Calculated properties

- amorphous Al58Si42 oxynitride with 37% N: r2SCAN with HSE06's shift (remark: a learned potential made the glass) calculated optical gap E_opt from Tauc extrapolation 5.181 eV, n at 633 nm 1.789
- amorphous Ta0.63Ti0.37O2.315: r2SCAN+rVV10 (remark: a learned potential made the glass; this method failed its lab check; its conductivities tend to be low) Allen-Feldman thermal conductivity at 100 K 0.375 W/mK, Allen-Feldman thermal conductivity at 150 K 0.514 W/mK, Allen-Feldman thermal conductivity at 200 K 0.616 W/mK, Allen-Feldman thermal conductivity at 250 K 0.692 W/mK, Allen-Feldman thermal conductivity at 400 K 0.822 W/mK, Allen-Feldman thermal conductivity at 500 K 0.865 W/mK